According to EV93, HfZrTiS4Se2 (Cm) has a hole mass (harmonic mean over directions) of 0.308 m_e.
At the GLLB-SC level, K2TaNbO6 (Imm2) (remark: doubtful) shows a hole mass (harmonic mean over directions) of 1.829 m_e.
According to r2SCAN+D3(BJ), Ba2AuP (R-3m) (remark: doubtful) has a hole mass (harmonic mean over directions) of 1.282 m_e.
According to TASK, AlGa3Te10 (P1) has a hole mass (harmonic mean over directions) of 0.368 m_e.